Computed values

Formula, Symmetry, System, Functional, Remark, Result
tetragonal K2Mg2SbBi, "P4mm, tetragonal", -, DFT (LDA), -, energy of formation -0.61 eV per atom
delta-niobium nitride, -, at p = 1.5 GPa, rSCAN, doubtful, density of states within about 0.2 eV of the Fermi level 0.431 states/eV per atom
hexagonal Gd3O (gadolinium oxide), "P6_322, hexagonal", -, DFT-PBEsol, -, bulk modulus 62 GPa
tetragonal Re3Pt12Cu intermetallic, "P4/mmm, tetragonal", shear strain of +3% between the [001] and [100] directions, DFT-PBEsol, -, density of states within about 0.4 eV of the Fermi level 1.141 states/eV per atom; energy relative to the unstrained cell 5.678 meV/atom; shear stress 4.147 GPa